Simulation summary

PBE+D3 gives CuAu-type NaBi a formation enthalpy of -0.30 eV per atom. In experiments on it, the formation enthalpy is -15.6 kcal/mol, or -0.338 eV/atom (298 K). r2SCAN predicts that Na3TlTe3 (Pm-3m) has a Hill shear modulus of 6.61 GPa, an isotropic Young's modulus in the Voigt–Reuss–Hill (VRH) scheme of 18.16 GPa, a C11 of 50.01 GPa, a C12 of 10.68 GPa and a C44 of 2.51 GPa. PBEsol predicts that the (0 0 1) surface plane of LuNi4As2 (#136) (9.3 Å film) has an E_surf of 1.82 J/m^2. PBE predicts that the (11-20) surface plane of NaBiSeTe (#160) (8.7 Å film) has a mean distance to the closest neighbouring atom of 2.825 angstrom, a separation of the film's two opposite outermost atomic planes of 7.035 angstrom and a closest atom–atom distance of 2.704 angstrom.